Relaxed structures from a DFT study of acetic acid adsorbed on fluorinated wurtzite ZnO(0001), with 5.6 bridging F per nm²

They can include metastable forms and reference structures, such as a clean host or a free molecule. Learned potentials proposed many of the starting structures, and made any amorphous part.

A slab (C2F6H10O50Zn48), relaxed in r2SCAN+rVV10 with the first 54 atoms held:
116
Lattice="11.174 0 0 -5.587 9.677 0 0 0 32" pbc="T T F"
H 0.863 1.576 5
H 6.45 1.576 5
H 0.863 4.802 5
H 6.45 4.801 5
H 0.863 8.027 5
H 6.45 8.027 5
O 0.86 1.577 5.964
O 6.447 1.577 5.964
O 3.672 3.197 5.997
O 9.259 3.197 5.997
O 0.86 4.803 5.964
O 6.447 4.803 5.964
O -1.915 6.423 5.997
O 3.672 6.423 5.997
O 0.86 8.028 5.964
O 6.447 8.029 5.964
O -1.915 9.648 5.997
O 3.672 9.649 5.997
Zn 4.475 1.585 6.592
Zn 10.062 1.585 6.592
Zn 1.898 3.19 6.626
Zn 7.486 3.19 6.626
Zn -1.112 4.81 6.592
Zn 4.475 4.81 6.592
Zn -3.688 6.416 6.626
Zn 1.899 6.416 6.626
Zn -1.112 8.036 6.592
Zn 4.475 8.036 6.592
Zn -3.688 9.642 6.626
Zn 1.898 9.642 6.626
O 4.606 1.587 8.586
O 10.193 1.587 8.586
O 1.752 3.179 8.559
O 7.339 3.179 8.559
O -0.981 4.812 8.586
O 4.606 4.812 8.586
O 1.752 6.405 8.559
O 7.339 6.405 8.559
O -0.981 8.038 8.586
O 4.606 8.038 8.586
O -3.836 9.63 8.559
O 1.752 9.63 8.559
Zn 3.638 3.2 9.166
Zn 9.225 3.2 9.166
Zn -1.949 6.425 9.166
Zn 3.638 6.425 9.166
Zn -1.949 9.651 9.166
Zn 3.638 9.651 9.166
Zn 0.864 1.565 9.272
Zn 6.451 1.565 9.272
Zn 0.864 4.791 9.272
Zn 6.451 4.79 9.272
Zn 0.864 8.016 9.272
Zn 6.451 8.016 9.272
O 3.589 3.197 11.119
O 9.178 3.206 11.139
O -1.987 6.418 11.138
O 3.591 6.415 11.122
O 3.587 9.635 11.129
O -1.99 9.667 11.14
O 0.867 1.543 11.214
O 6.465 1.58 11.244
O 0.878 4.807 11.214
O 6.484 4.8 11.233
O 0.88 8.03 11.224
O 6.478 8.018 11.232
Zn 4.552 1.606 11.731
Zn 10.134 1.58 11.682
Zn -1.017 4.81 11.729
Zn 4.562 4.805 11.681
Zn -1.031 8.041 11.686
Zn 4.56 8.022 11.689
Zn 1.765 3.174 11.889
Zn 1.784 6.412 11.936
Zn 1.783 9.634 11.937
Zn 7.376 3.188 11.961
Zn 7.382 6.412 11.953
Zn -3.799 9.632 11.95
O 10.085 1.57 13.614
O 4.563 4.798 13.606
O 4.537 8.001 13.621
O -1.054 8.069 13.622
O 4.519 1.672 13.679
O -0.998 4.815 13.67
O 1.734 3.115 13.837
O 1.804 6.434 13.913
O 1.805 9.631 13.946
O 7.398 3.183 13.984
O 7.425 6.415 13.966
O -3.773 9.62 13.956
Zn 3.728 0.013 14.302
Zn -1.841 3.203 14.316
Zn 3.62 3.273 14.331
Zn -1.825 6.434 14.311
Zn 3.707 6.386 14.319
Zn 3.72 9.617 14.288
Zn 0.679 1.551 14.491
Zn 6.299 1.567 14.506
Zn 6.304 4.821 14.513
Zn 0.706 8.021 14.507
Zn 6.287 8.015 14.53
Zn 0.788 4.775 14.604
F 5.316 0.044 15.641
F 5.303 9.628 15.628
F -0.27 3.152 15.677
F 5.312 6.405 15.654
F -0.252 6.496 15.677
F 5.356 3.319 15.791
O 2.622 4.526 15.932
H 4.555 3.769 16.953
C 2.796 4.474 17.171
O 3.9 4.046 17.689
H 1.26 5.802 17.765
H 0.934 4.109 18.045
C 1.715 4.872 18.107
H 2.077 4.953 19.127

A slab (C2F6H10O50Zn48), relaxed in r2SCAN+rVV10 with the first 54 atoms held:
116
Lattice="11.174 0 0 -5.587 9.677 0 0 0 32" pbc="T T F"
H 0.863 1.576 5
H 6.45 1.576 5
H 0.863 4.802 5
H 6.45 4.801 5
H 0.863 8.027 5
H 6.45 8.027 5
O 0.86 1.577 5.964
O 6.447 1.577 5.964
O 3.672 3.197 5.997
O 9.259 3.197 5.997
O 0.86 4.803 5.964
O 6.447 4.803 5.964
O -1.915 6.423 5.997
O 3.672 6.423 5.997
O 0.86 8.028 5.964
O 6.447 8.029 5.964
O -1.915 9.648 5.997
O 3.672 9.649 5.997
Zn 4.475 1.585 6.592
Zn 10.062 1.585 6.592
Zn 1.898 3.19 6.626
Zn 7.486 3.19 6.626
Zn -1.112 4.81 6.592
Zn 4.475 4.81 6.592
Zn -3.688 6.416 6.626
Zn 1.899 6.416 6.626
Zn -1.112 8.036 6.592
Zn 4.475 8.036 6.592
Zn -3.688 9.642 6.626
Zn 1.898 9.642 6.626
O 4.606 1.587 8.586
O 10.193 1.587 8.586
O 1.752 3.179 8.559
O 7.339 3.179 8.559
O -0.981 4.812 8.586
O 4.606 4.812 8.586
O 1.752 6.405 8.559
O 7.339 6.405 8.559
O -0.981 8.038 8.586
O 4.606 8.038 8.586
O -3.836 9.63 8.559
O 1.752 9.63 8.559
Zn 3.638 3.2 9.166
Zn 9.225 3.2 9.166
Zn -1.949 6.425 9.166
Zn 3.638 6.425 9.166
Zn -1.949 9.651 9.166
Zn 3.638 9.651 9.166
Zn 0.864 1.565 9.272
Zn 6.451 1.565 9.272
Zn 0.864 4.791 9.272
Zn 6.451 4.79 9.272
Zn 0.864 8.016 9.272
Zn 6.451 8.016 9.272
O 3.599 3.195 11.138
O 9.177 3.196 11.122
O -1.999 6.415 11.119
O 3.59 6.406 11.14
O -1.991 9.623 11.14
O 3.586 9.654 11.129
O 0.889 1.584 11.232
O 6.465 1.571 11.224
O 0.896 4.802 11.233
O 6.463 4.795 11.214
O 0.877 8.021 11.244
O 6.452 8.059 11.214
Zn 4.554 1.571 11.686
Zn 10.146 1.591 11.69
Zn -1.026 4.807 11.68
Zn 4.569 4.803 11.73
Zn -1.036 8.008 11.729
Zn 4.545 8.033 11.682
Zn 7.37 3.19 11.935
Zn 7.35 6.428 11.888
Zn 1.782 9.644 11.938
Zn 1.794 3.19 11.954
Zn 1.787 6.413 11.963
Zn -3.801 9.647 11.95
O 4.529 1.54 13.622
O 10.121 1.607 13.621
O -1.028 4.809 13.605
O 4.494 8.039 13.614
O 4.586 4.795 13.672
O -1.07 7.938 13.677
O 7.319 6.491 13.836
O 7.388 3.168 13.911
O 1.802 9.649 13.946
O 1.835 3.19 13.966
O 1.806 6.421 13.988
O -3.776 9.662 13.956
Zn 3.759 3.175 14.312
Zn 9.29 3.222 14.321
Zn -1.969 6.336 14.326
Zn 3.742 6.406 14.317
Zn -1.862 9.596 14.302
Zn 3.716 9.669 14.288
Zn 0.697 1.591 14.53
Zn 6.29 1.583 14.507
Zn 0.711 4.783 14.515
Zn 0.707 8.039 14.507
Zn 6.262 8.055 14.49
Zn 6.374 4.829 14.601
F -0.275 9.565 15.641
F 5.299 9.659 15.628
F 5.331 3.112 15.676
F -0.277 3.205 15.654
F 5.313 6.462 15.679
F -0.252 6.29 15.791
O 8.193 5.07 15.926
H -1.066 5.851 16.957
C -2.828 5.153 17.165
O -1.73 5.591 17.689
H 6.795 3.846 17.766
H 6.468 5.547 17.991
C 7.246 4.784 18.091
H 7.587 4.732 19.121

A slab (C2F6H10O50Zn48), relaxed in r2SCAN+rVV10 with the first 54 atoms held:
116
Lattice="11.174 0 0 -5.587 9.677 0 0 0 32" pbc="T T F"
H 0.863 1.576 5
H 6.45 1.576 5
H 0.863 4.802 5
H 6.45 4.801 5
H 0.863 8.027 5
H 6.45 8.027 5
O 0.86 1.577 5.964
O 6.447 1.577 5.964
O 3.672 3.197 5.997
O 9.259 3.197 5.997
O 0.86 4.803 5.964
O 6.447 4.803 5.964
O -1.915 6.423 5.997
O 3.672 6.423 5.997
O 0.86 8.028 5.964
O 6.447 8.029 5.964
O -1.915 9.648 5.997
O 3.672 9.649 5.997
Zn 4.475 1.585 6.592
Zn 10.062 1.585 6.592
Zn 1.898 3.19 6.626
Zn 7.486 3.19 6.626
Zn -1.112 4.81 6.592
Zn 4.475 4.81 6.592
Zn -3.688 6.416 6.626
Zn 1.899 6.416 6.626
Zn -1.112 8.036 6.592
Zn 4.475 8.036 6.592
Zn -3.688 9.642 6.626
Zn 1.898 9.642 6.626
O 4.606 1.587 8.586
O 10.193 1.587 8.586
O 1.752 3.179 8.559
O 7.339 3.179 8.559
O -0.981 4.812 8.586
O 4.606 4.812 8.586
O 1.752 6.405 8.559
O 7.339 6.405 8.559
O -0.981 8.038 8.586
O 4.606 8.038 8.586
O -3.836 9.63 8.559
O 1.752 9.63 8.559
Zn 3.638 3.2 9.166
Zn 9.225 3.2 9.166
Zn -1.949 6.425 9.166
Zn 3.638 6.425 9.166
Zn -1.949 9.651 9.166
Zn 3.638 9.651 9.166
Zn 0.864 1.565 9.272
Zn 6.451 1.565 9.272
Zn 0.864 4.791 9.272
Zn 6.451 4.79 9.272
Zn 0.864 8.016 9.272
Zn 6.451 8.016 9.272
O 3.591 3.189 11.122
O 9.186 3.191 11.138
O -1.991 6.44 11.14
O 3.586 6.409 11.129
O -1.999 9.647 11.119
O 3.59 9.657 11.139
O 0.877 1.581 11.214
O 6.483 1.573 11.233
O 0.878 4.804 11.224
O 6.477 4.791 11.232
O 0.877 8.031 11.244
O 6.452 7.994 11.214
Zn 4.561 1.579 11.681
Zn 10.156 1.583 11.729
Zn -1.032 4.815 11.687
Zn 4.56 4.796 11.689
Zn 4.545 8.031 11.682
Zn -1.036 8.056 11.73
Zn 1.783 3.186 11.935
Zn 1.782 6.409 11.938
Zn -3.824 9.624 11.888
Zn 7.381 3.185 11.954
Zn 7.374 6.406 11.95
Zn 1.787 9.639 11.962
O 4.559 1.574 13.606
O -1.057 4.843 13.622
O 4.535 4.777 13.621
O 4.495 8.022 13.613
O 10.174 1.589 13.671
O -1.07 8.124 13.678
O -3.856 9.566 13.835
O 1.801 3.21 13.912
O 1.802 6.407 13.946
O 7.423 3.189 13.966
O 7.398 6.394 13.956
O 1.806 9.635 13.986
Zn 3.617 0.048 14.328
Zn -1.828 3.208 14.311
Zn 3.704 3.162 14.319
Zn 3.717 6.392 14.288
Zn -1.862 6.465 14.302
Zn 3.742 9.655 14.317
Zn 6.299 1.597 14.515
Zn 0.703 4.797 14.507
Zn 6.284 4.789 14.53
Zn 0.708 8.019 14.507
Zn 6.262 8.002 14.49
Zn 0.786 1.55 14.602
F 5.299 6.404 15.628
F -0.274 6.497 15.641
F 5.309 3.181 15.654
F -0.255 3.272 15.676
F 5.312 9.602 15.678
F 5.343 0.097 15.793
O 2.609 1.304 15.927
H 4.531 0.537 16.957
C 2.768 1.233 17.167
O 3.869 0.802 17.69
H 1.22 2.545 17.761
H 0.894 0.847 18.004
C 1.672 1.61 18.094
H 2.017 1.673 19.121

A slab (C2F6H10O50Zn48), relaxed in r2SCAN+rVV10 with the first 54 atoms held:
116
Lattice="11.174 0 0 -5.587 9.677 0 0 0 32" pbc="T T F"
H 0.863 1.576 5
H 6.45 1.576 5
H 0.863 4.802 5
H 6.45 4.801 5
H 0.863 8.027 5
H 6.45 8.027 5
O 0.86 1.577 5.964
O 6.447 1.577 5.964
O 3.672 3.197 5.997
O 9.259 3.197 5.997
O 0.86 4.803 5.964
O 6.447 4.803 5.964
O -1.915 6.423 5.997
O 3.672 6.423 5.997
O 0.86 8.028 5.964
O 6.447 8.029 5.964
O -1.915 9.648 5.997
O 3.672 9.649 5.997
Zn 4.475 1.585 6.592
Zn 10.062 1.585 6.592
Zn 1.898 3.19 6.626
Zn 7.486 3.19 6.626
Zn -1.112 4.81 6.592
Zn 4.475 4.81 6.592
Zn -3.688 6.416 6.626
Zn 1.899 6.416 6.626
Zn -1.112 8.036 6.592
Zn 4.475 8.036 6.592
Zn -3.688 9.642 6.626
Zn 1.898 9.642 6.626
O 4.606 1.587 8.586
O 10.193 1.587 8.586
O 1.752 3.179 8.559
O 7.339 3.179 8.559
O -0.981 4.812 8.586
O 4.606 4.812 8.586
O 1.752 6.405 8.559
O 7.339 6.405 8.559
O -0.981 8.038 8.586
O 4.606 8.038 8.586
O -3.836 9.63 8.559
O 1.752 9.63 8.559
Zn 3.638 3.2 9.166
Zn 9.225 3.2 9.166
Zn -1.949 6.425 9.166
Zn 3.638 6.425 9.166
Zn -1.949 9.651 9.166
Zn 3.638 9.651 9.166
Zn 0.864 1.565 9.272
Zn 6.451 1.565 9.272
Zn 0.864 4.791 9.272
Zn 6.451 4.79 9.272
Zn 0.864 8.016 9.272
Zn 6.451 8.016 9.272
O 3.627 3.189 11.147
O 9.178 3.219 11.116
O 3.651 6.364 11.143
O -1.963 6.452 11.123
O 3.595 9.652 11.137
O 0.826 1.585 11.217
O 6.474 1.556 11.242
O 0.879 4.799 11.198
O 6.479 4.826 11.225
O 6.452 8.061 11.201
O -1.988 9.639 11.159
O 0.862 7.983 11.252
Zn 4.562 1.571 11.74
Zn -1.029 4.823 11.712
Zn 4.555 8.024 11.682
Zn 10.101 1.617 11.757
Zn 4.605 4.766 11.814
Zn -1.046 8.031 11.814
Zn 1.78 3.185 11.871
Zn 7.383 3.21 11.911
Zn 1.831 6.364 11.892
Zn 7.395 6.462 11.881
Zn 1.788 9.595 11.898
Zn -3.83 9.666 11.904
O -1.003 4.863 13.618
O 4.494 8.022 13.611
O 4.592 1.544 13.703
O 9.953 1.673 13.693
O 1.776 3.176 13.819
O 4.697 4.669 13.792
O -3.749 6.635 13.815
O -1.052 8.083 13.796
O 1.7 0.07 13.887
O 7.331 3.198 13.884
O 1.943 6.288 13.878
O 1.771 9.497 13.933
Zn 6.457 1.537 14.275
Zn 3.652 3.139 14.342
Zn 3.843 6.34 14.313
Zn 3.702 9.643 14.301
Zn -2.01 9.668 14.314
Zn 0.803 7.814 14.374
Zn 0.602 1.66 14.467
Zn -1.938 3.37 14.496
Zn 0.745 4.757 14.503
Zn 6.568 4.984 14.542
Zn -1.885 6.376 14.497
Zn 6.267 8.107 14.489
F -0.045 6.441 15.645
F 5.415 6.47 15.635
F 5.264 9.638 15.638
F -0.167 3.198 15.661
F 8.326 4.906 15.672
F 6.042 1.163 16.239
H 5.018 0.9 16.301
O 3.249 2.732 16.288
O 3.753 0.551 16.352
C 3.04 1.584 16.724
H 1.191 0.683 17.208
C 1.939 1.322 17.692
H 1.467 2.248 18.004
H 2.325 0.76 18.544

A slab (C2F6H10O50Zn48), relaxed in r2SCAN+rVV10 with the first 54 atoms held:
116
Lattice="11.174 0 0 -5.587 9.677 0 0 0 32" pbc="T T F"
H 0.863 1.576 5
H 6.45 1.576 5
H 0.863 4.802 5
H 6.45 4.801 5
H 0.863 8.027 5
H 6.45 8.027 5
O 0.86 1.577 5.964
O 6.447 1.577 5.964
O 3.672 3.197 5.997
O 9.259 3.197 5.997
O 0.86 4.803 5.964
O 6.447 4.803 5.964
O -1.915 6.423 5.997
O 3.672 6.423 5.997
O 0.86 8.028 5.964
O 6.447 8.029 5.964
O -1.915 9.648 5.997
O 3.672 9.649 5.997
Zn 4.475 1.585 6.592
Zn 10.062 1.585 6.592
Zn 1.898 3.19 6.626
Zn 7.486 3.19 6.626
Zn -1.112 4.81 6.592
Zn 4.475 4.81 6.592
Zn -3.688 6.416 6.626
Zn 1.899 6.416 6.626
Zn -1.112 8.036 6.592
Zn 4.475 8.036 6.592
Zn -3.688 9.642 6.626
Zn 1.898 9.642 6.626
O 4.606 1.587 8.586
O 10.193 1.587 8.586
O 1.752 3.179 8.559
O 7.339 3.179 8.559
O -0.981 4.812 8.586
O 4.606 4.812 8.586
O 1.752 6.405 8.559
O 7.339 6.405 8.559
O -0.981 8.038 8.586
O 4.606 8.038 8.586
O -3.836 9.63 8.559
O 1.752 9.63 8.559
Zn 3.638 3.2 9.166
Zn 9.225 3.2 9.166
Zn -1.949 6.425 9.166
Zn 3.638 6.425 9.166
Zn -1.949 9.651 9.166
Zn 3.638 9.651 9.166
Zn 0.864 1.565 9.272
Zn 6.451 1.565 9.272
Zn 0.864 4.791 9.272
Zn 6.451 4.79 9.272
Zn 0.864 8.016 9.272
Zn 6.451 8.016 9.272
O 3.646 3.143 11.141
O 9.211 3.219 11.12
O 3.582 6.433 11.144
O 3.6 9.667 11.11
O 0.887 1.561 11.207
O 6.481 1.606 11.218
O 6.439 4.832 11.196
O -1.991 6.409 11.156
O 0.884 8.002 11.235
O 6.415 8.053 11.217
O -1.966 9.636 11.157
O 0.873 4.767 11.257
Zn 10.148 1.592 11.712
Zn 4.543 4.806 11.686
Zn -1.02 8.018 11.738
Zn 4.607 1.544 11.792
Zn -1.039 4.799 11.797
Zn 4.518 8.066 11.767
Zn 1.827 3.138 11.891
Zn 7.395 3.242 11.875
Zn 1.78 6.384 11.934
Zn 7.329 6.443 11.882
Zn -3.805 9.632 11.915
Zn 1.799 9.654 11.884
O 10.172 1.632 13.618
O 4.472 4.804 13.615
O -0.995 7.974 13.702
O 4.379 8.123 13.7
O 4.71 1.458 13.771
O 7.42 3.422 13.81
O -1.048 4.832 13.773
O 7.263 6.512 13.849
O 1.754 9.656 13.832
O 1.935 3.058 13.88
O -3.779 9.613 13.892
O 1.744 6.303 13.995
Zn -2.032 6.411 14.234
Zn 3.836 3.115 14.302
Zn 3.691 6.43 14.315
Zn -1.906 9.592 14.316
Zn 0.797 4.587 14.376
Zn 0.843 8.02 14.372
Zn 9.228 0.135 14.485
Zn 0.735 1.529 14.52
Zn 6.588 1.752 14.478
Zn 9.285 3.143 14.494
Zn 6.252 4.89 14.49
Zn 6.191 8.082 14.531
F 5.394 3.242 15.64
F 5.266 6.418 15.632
F 8.304 1.68 15.668
F -0.051 3.215 15.65
F 5.406 9.662 15.662
F -2.058 6.884 16.229
H -1.798 7.895 16.299
O 0.666 8.564 16.312
O -1.482 9.195 16.347
C -0.24 9.301 16.746
H 5.443 1.663 17.279
C 5.641 0.69 17.743
H 6.678 0.647 18.061
H 4.958 0.601 18.588

A slab (F6H6O48Zn48), relaxed in r2SCAN+rVV10 with the first 54 atoms held:
108
Lattice="11.174 0 0 -5.587 9.677 0 0 0 28" pbc="T T F"
H 0.863 1.576 5
H 6.45 1.576 5
H 0.863 4.802 5
H 6.45 4.801 5
H 0.863 8.027 5
H 6.45 8.027 5
O 0.86 1.577 5.964
O 6.447 1.577 5.964
O 3.672 3.197 5.997
O 9.259 3.197 5.997
O 0.86 4.803 5.964
O 6.447 4.803 5.964
O -1.915 6.423 5.997
O 3.672 6.423 5.997
O 0.86 8.028 5.964
O 6.447 8.029 5.964
O -1.915 9.648 5.997
O 3.672 9.649 5.997
Zn 4.475 1.585 6.592
Zn 10.062 1.585 6.592
Zn 1.898 3.19 6.626
Zn 7.486 3.19 6.626
Zn -1.112 4.81 6.592
Zn 4.475 4.81 6.592
Zn -3.688 6.416 6.626
Zn 1.899 6.416 6.626
Zn -1.112 8.036 6.592
Zn 4.475 8.036 6.592
Zn -3.688 9.642 6.626
Zn 1.898 9.642 6.626
O 4.606 1.587 8.586
O 10.193 1.587 8.586
O 1.752 3.179 8.559
O 7.339 3.179 8.559
O -0.981 4.812 8.586
O 4.606 4.812 8.586
O 1.752 6.405 8.559
O 7.339 6.405 8.559
O -0.981 8.038 8.586
O 4.606 8.038 8.586
O -3.836 9.63 8.559
O 1.752 9.63 8.559
Zn 3.638 3.2 9.166
Zn 9.225 3.2 9.166
Zn -1.949 6.425 9.166
Zn 3.638 6.425 9.166
Zn -1.949 9.651 9.166
Zn 3.638 9.651 9.166
Zn 0.864 1.565 9.272
Zn 6.451 1.565 9.272
Zn 0.864 4.791 9.272
Zn 6.451 4.79 9.272
Zn 0.864 8.016 9.272
Zn 6.451 8.016 9.272
O 3.613 3.213 11.125
O 9.217 3.176 11.147
O -1.969 6.415 11.121
O 3.646 6.416 11.144
O -1.993 9.613 11.127
O 9.207 0.035 11.194
O 6.424 1.554 11.188
O 6.442 4.771 11.203
O 0.905 4.852 11.213
O 0.823 8.031 11.228
O 6.465 7.997 11.212
O 0.89 1.591 11.266
Zn 4.523 1.571 11.712
Zn -1.01 4.817 11.695
Zn 4.568 8.047 11.687
Zn 10.194 1.64 11.84
Zn 4.572 4.783 11.827
Zn -1.076 8.02 11.845
Zn 1.819 3.246 11.9
Zn 7.353 3.155 11.851
Zn 7.392 6.359 11.874
Zn 1.827 6.474 11.889
Zn -3.789 9.601 11.899
Zn 1.73 9.642 11.877
O 4.473 1.538 13.614
O -0.938 4.746 13.619
O 4.557 8.153 13.649
O 7.354 3.014 13.775
O 4.566 4.767 13.77
O 7.382 6.279 13.816
O -1.201 7.971 13.785
O 1.794 3.37 13.881
O 1.921 6.596 13.87
O -3.879 9.507 13.878
O 1.752 9.635 13.865
Zn 9.21 0.075 14.032
O -0.904 1.669 13.953
Zn 9.173 3.297 14.329
Zn 0.846 5.023 14.315
Zn 3.816 6.454 14.327
Zn 6.377 7.844 14.332
Zn 1.056 1.616 14.382
Zn 3.635 0.007 14.505
Zn 6.232 1.535 14.501
Zn 3.714 3.113 14.506
Zn -1.912 6.243 14.495
Zn 0.637 8.054 14.545
Zn 6.442 4.66 14.613
F -0.063 6.337 15.63
F 2.652 1.577 15.656
F 5.459 3.127 15.675
F 8.441 4.655 15.66
F 5.357 6.652 15.654
F -0.186 9.62 15.665
